First-principles data

r2SCAN + a Boltzmann size-effect model run on 4H-Ag, no grain boundaries, completely diffuse surface scattering, orientation average finished: thin-film resistivity at 295 K (5 nm thick) = 8.80 μΩ cm, thin-film resistivity at 295 K (10 nm thick) = 5.69 μΩ cm, thin-film resistivity at 295 K (20 nm thick) = 3.92 μΩ cm, thin-film resistivity at 295 K (50 nm thick) = 2.73 μΩ cm
r2SCAN + a Boltzmann size-effect model run on β1-NiZn, (100)-oriented single crystal, current in the (100) plane at 90° to [010], completely diffuse boundary scattering at the surfaces (remark: not checked against measurements; its bulk resistivity comes from a calculation that missed its lab check) finished: thin-film resistivity at 295 K (5 nm thick) = 9.51 μΩ cm, thin-film resistivity at 295 K (10 nm thick) = 6.18 μΩ cm, thin-film resistivity at 295 K (20 nm thick) = 4.35 μΩ cm
r2SCAN + a Boltzmann size-effect model run on V3B4 (Immm), (010)-oriented single crystal, current in the (010) plane at 90° to [100], completely diffuse boundary scattering at the surfaces (remark: not checked against measurements; its bulk resistivity comes from a calculation that missed its lab check) finished: thin-film resistivity at 295 K (5 nm thick) = 20.2 μΩ cm, thin-film resistivity at 295 K (10 nm thick) = 15.3 μΩ cm, thin-film resistivity at 295 K (20 nm thick) = 12.8 μΩ cm
r2SCAN + a Boltzmann size-effect model run on gamma TiAl, (001)-oriented single crystal, current in the (001) plane at 90° to [100], completely diffuse boundary scattering at the surfaces (remark: not checked against measurements; its bulk resistivity comes from a calculation that missed its lab check) finished: thin-film resistivity at 295 K (5 nm thick) = 19.5 μΩ cm, thin-film resistivity at 295 K (10 nm thick) = 16.7 μΩ cm, thin-film resistivity at 295 K (20 nm thick) = 15.4 μΩ cm
r2SCAN + a Boltzmann size-effect model run on theta-CuGa2, monocrystalline with (101) top facet, current flow along [010], zero surface specularity (remark: not checked against measurements; its bulk resistivity comes from a calculation that missed its lab check) finished: thin-film resistivity at 295 K (5 nm thick) = 12.5 μΩ cm, thin-film resistivity at 295 K (10 nm thick) = 9.54 μΩ cm, thin-film resistivity at 295 K (20 nm thick) = 7.94 μΩ cm
r2SCAN + a Boltzmann size-effect model run on CaAg (Cmcm), (001)-oriented single crystal, current in the (001) plane at 90° to [100], completely diffuse boundary scattering at the surfaces (remark: not checked against measurements; its bulk resistivity comes from a calculation that missed its lab check) finished: thin-film resistivity at 295 K (5 nm thick) = 32.7 μΩ cm, thin-film resistivity at 295 K (10 nm thick) = 24.5 μΩ cm, thin-film resistivity at 295 K (20 nm thick) = 19.2 μΩ cm
r2SCAN + a Boltzmann size-effect model run on AuGa2 (Fm-3m), monocrystalline with (111) top facet, current flow along [10-1], zero surface specularity (remark: not checked against measurements; its bulk resistivity comes from a calculation that missed its lab check) finished: thin-film resistivity at 295 K (5 nm thick) = 22.1 μΩ cm, thin-film resistivity at 295 K (10 nm thick) = 16.1 μΩ cm, thin-film resistivity at 295 K (20 nm thick) = 13.0 μΩ cm
r2SCAN + a Boltzmann size-effect model run on CrB-type VB (Cmcm), (011)-oriented single crystal, current in the (011) plane at 90° to [100], completely diffuse boundary scattering at the surfaces (remark: not checked against measurements; its bulk resistivity comes from a calculation that missed its lab check) finished: thin-film resistivity at 295 K (5 nm thick) = 19.8 μΩ cm, thin-film resistivity at 295 K (10 nm thick) = 14.5 μΩ cm, thin-film resistivity at 295 K (20 nm thick) = 11.5 μΩ cm
r2SCAN + a Boltzmann size-effect model run on CsCl-type LuPd, (110)-oriented single crystal, current in the (110) plane at 90° to [001], completely diffuse boundary scattering at the surfaces (remark: not checked against measurements; its bulk resistivity comes from a calculation that missed its lab check) finished: thin-film resistivity at 295 K (5 nm thick) = 19.7 μΩ cm, thin-film resistivity at 295 K (10 nm thick) = 13.7 μΩ cm, thin-film resistivity at 295 K (20 nm thick) = 10.5 μΩ cm
r2SCAN + a Boltzmann size-effect model run on TiNi2Cu (Pmmn), (110)-oriented top face, current lying in the (110) plane and normal to [001], single-crystalline, specularity p = 0, a axis shorter than b (remark: not checked against measurements; its bulk resistivity comes from a calculation that missed its lab check) finished: thin-film resistivity at 295 K (5 nm thick) = 20.2 μΩ cm, thin-film resistivity at 295 K (10 nm thick) = 15.9 μΩ cm, thin-film resistivity at 295 K (20 nm thick) = 13.7 μΩ cm
r2SCAN + a Boltzmann size-effect model run on Pd5ZnP (P4/mmm), no grain boundaries, completely diffuse surface scattering, orientation average (remark: not checked against measurements; its bulk resistivity comes from a calculation that missed its lab check) finished: thin-film resistivity at 295 K (5 nm thick) = 27.4 μΩ cm, thin-film resistivity at 295 K (10 nm thick) = 20.0 μΩ cm, thin-film resistivity at 295 K (20 nm thick) = 16.0 μΩ cm, thin-film resistivity at 295 K (50 nm thick) = 13.6 μΩ cm
PBEsol + a Boltzmann size-effect model run on L10 PtZn, no grain boundaries, completely diffuse surface scattering, orientation average (remark: not checked against measurements; its bulk resistivity comes from a calculation that missed its lab check) finished: thin-film resistivity at 295 K (5 nm thick) = 12.2 μΩ cm, thin-film resistivity at 295 K (10 nm thick) = 8.10 μΩ cm, thin-film resistivity at 295 K (20 nm thick) = 5.76 μΩ cm, thin-film resistivity at 295 K (50 nm thick) = 4.18 μΩ cm
r2SCAN + a Boltzmann size-effect model run on Cu2As (P4/nmm), monocrystalline with (110) top facet, current flow along [1-10], zero surface specularity (remark: not checked against measurements; its bulk resistivity comes from a calculation that missed its lab check) finished: thin-film resistivity at 295 K (5 nm thick) = 20.8 μΩ cm, thin-film resistivity at 295 K (10 nm thick) = 16.4 μΩ cm, thin-film resistivity at 295 K (20 nm thick) = 14.2 μΩ cm
PBEsol + a Boltzmann size-effect model run on LiIrIn2 (Fm-3m), no grain boundaries, completely diffuse surface scattering, orientation average (remark: not checked against measurements; its bulk resistivity comes from a calculation that missed its lab check) finished: thin-film resistivity at 295 K (5 nm thick) = 17.8 μΩ cm, thin-film resistivity at 295 K (10 nm thick) = 13.4 μΩ cm, thin-film resistivity at 295 K (20 nm thick) = 11.0 μΩ cm, thin-film resistivity at 295 K (50 nm thick) = 9.60 μΩ cm
r2SCAN + a Boltzmann size-effect model run on D022-TiGa3 (I4/mmm), (111) top surface, current in that plane and perpendicular to [1-10], single crystal with fully diffuse surfaces (remark: not checked against measurements; its bulk resistivity comes from a calculation that missed its lab check) finished: thin-film resistivity at 295 K (5 nm thick) = 26.4 μΩ cm, thin-film resistivity at 295 K (10 nm thick) = 19.8 μΩ cm, thin-film resistivity at 295 K (20 nm thick) = 16.1 μΩ cm
r2SCAN + a Boltzmann size-effect model run on fcc Pb, monocrystalline with (110) top facet, current flow along [1-10], zero surface specularity (remark: the phonons aren't converged; the lattice has imaginary phonons at 295 K in one or more functionals) finished: thin-film resistivity at 295 K (5 nm thick) = 22.0 μΩ cm, thin-film resistivity at 295 K (10 nm thick) = 20.0 μΩ cm, thin-film resistivity at 295 K (20 nm thick) = 18.9 μΩ cm